Computed values

formula	space group	system	functional	result
Cs2PtI6	Fm-3m	(111) slab, film 13.0 angstroms in thickness	r2SCAN meta-GGA	⟨dNN⟩ 2.993 Å; film thickness (nucleus to nucleus) 9.809 Å; shortest nearest-neighbor distance 2.698 Å
fcc Yb	-	(001) slab, film 5.4 angstroms in thickness	r2SCAN meta-GGA	⟨dNN⟩ 3.734 Å; film thickness (nucleus to nucleus) 2.594 Å; shortest nearest-neighbor distance 3.734 Å
LiC	Immm	(010) slab, film 4.8 angstroms in thickness	DFT (PBEsol)	⟨dNN⟩ 1.683 Å; film thickness (nucleus to nucleus) 3.141 Å; shortest nearest-neighbor distance 1.259 Å
AgInGe2O6	R-3	(11-20) slab, film 10.4 angstroms in thickness	DFT (PBEsol)	⟨dNN⟩ 1.894 Å; film thickness (nucleus to nucleus) 10.09 Å; shortest nearest-neighbor distance 1.720 Å
ScTaRu2Si2	Pmn21	(100) slab, film 8.0 angstroms in thickness	DFT (PBE)	⟨dNN⟩ 2.475 Å; film thickness (nucleus to nucleus) 6.173 Å; shortest nearest-neighbor distance 2.336 Å
InCu3O2	P2	(100) surface, 9.1 Å film	DFT (PBE)	⟨dNN⟩ 1.933 Å; film thickness (nucleus to nucleus) 7.506 Å; shortest nearest-neighbor distance 1.822 Å
NbWMo	Fmm2	(010) slab, film 9.0 angstroms in thickness	DFT-LDA	⟨dNN⟩ 2.686 Å; film thickness (nucleus to nucleus) 6.768 Å; shortest nearest-neighbor distance 2.655 Å
rh-In2O3	-	(0001) slab, film 12.1 angstroms in thickness	r2SCAN meta-GGA	⟨dNN⟩ 2.090 Å; film thickness (nucleus to nucleus) 10.08 Å; shortest nearest-neighbor distance 1.991 Å
CuPt-ordered AlGaAs2	-	(11-20) slab, film 4.0 angstroms in thickness	DFT (PBEsol)	⟨dNN⟩ 2.404 Å; film thickness (nucleus to nucleus) 2.510 Å; shortest nearest-neighbor distance 2.403 Å
InGaNAs	P3m1	(11-20) slab, film 3.8 angstroms in thickness	DFT (PBEsol)	⟨dNN⟩ 2.030 Å; film thickness (nucleus to nucleus) 2.958 Å; shortest nearest-neighbor distance 1.831 Å
HfZrSnSe6	Cm	sheet, 2-layer slab	PBE+D3(BJ)	⟨dNN⟩ 2.660 Å; vertical distance between the top and bottom atoms 9.489 Å; average layer spacing d_avg 6.132 Å
rhombohedral GeSe	R3m	sheet, 1 layer	rev-vdW-DF2	⟨dNN⟩ 2.554 Å; vertical distance between the top and bottom atoms 1.447 Å; lattice parameter a 3.645 Å
θ-Al2O3	-	(100) slab, film 11.5 angstroms in thickness	DFT (PBEsol)	⟨dNN⟩ 1.791 Å; film thickness (nucleus to nucleus) 9.616 Å; shortest nearest-neighbor distance 1.755 Å
Ga3Al2AsSb4	Imm2	(100) surface, 8.6 Å film	DFT (PBEsol)	⟨dNN⟩ 2.589 Å; film thickness (nucleus to nucleus) 7.457 Å; shortest nearest-neighbor distance 2.435 Å
Ge4Si3C	R3m	(11-20) slab, film 3.7 angstroms in thickness	r2SCAN meta-GGA	⟨dNN⟩ 2.157 Å; film thickness (nucleus to nucleus) 2.744 Å; shortest nearest-neighbor distance 1.817 Å
InGaSe2	P63mc	sheet, 2-layer slab	PBE+D3(BJ)	⟨dNN⟩ 2.571 Å; vertical distance between the top and bottom atoms 13.33 Å; average layer spacing d_avg 8.210 Å
ScCoSi	Pnma	(010) slab, film 6.0 angstroms in thickness	DFT (PBE)	⟨dNN⟩ 2.405 Å; film thickness (nucleus to nucleus) 3.926 Å; shortest nearest-neighbor distance 2.282 Å
Zn2SiO4	Pbam	(010) surface, 14.0 Å film	r2SCAN meta-GGA	⟨dNN⟩ 1.834 Å; film thickness (nucleus to nucleus) 12.38 Å; shortest nearest-neighbor distance 1.741 Å
Mo2CoS4	C2/m	(001) slab, film 5.4 angstroms in thickness	DFT (PBE)	⟨dNN⟩ 2.234 Å; film thickness (nucleus to nucleus) 4.569 Å; shortest nearest-neighbor distance 2.227 Å
La2NiS4	I4/mmm	(100) slab, film 7.0 angstroms in thickness	DFT (PBE)	⟨dNN⟩ 2.530 Å; film thickness (nucleus to nucleus) 5.131 Å; shortest nearest-neighbor distance 2.101 Å
rock-salt ZrN	Fm-3m	(001) surface, 13.7 Å film	DFT (PBEsol)	⟨dNN⟩ 2.225 Å; film thickness (nucleus to nucleus) 11.50 Å; shortest nearest-neighbor distance 2.132 Å
beta-TaNO	P21/c	(001) surface, 10.3 Å film	DFT (PBE)	⟨dNN⟩ 1.979 Å; film thickness (nucleus to nucleus) 9.942 Å; shortest nearest-neighbor distance 1.919 Å
MoW3S8	R3m	sheet, 2-layer slab	r2SCAN+D3(BJ)	⟨dNN⟩ 2.404 Å; vertical distance between the top and bottom atoms 9.335 Å; average layer spacing d_avg 6.215 Å
hexagonal CdTe	-	(10-10) slab, film 4.0 angstroms in thickness	DFT (PBE)	⟨dNN⟩ 2.798 Å; film thickness (nucleus to nucleus) 2.093 Å; shortest nearest-neighbor distance 2.798 Å